Simulation summary

HSE06 run on Si jump around site 16 (Si-O-Si bond angles of 139° and 152°) along O-Si⁴⁺-O in Si(111)/SiO2 interface model A finished: form. energy w.r.t. the atom in c-Si = 4.22 eV, ΔE of the hop = 0.646 eV, diffusion barrier = 2.37 eV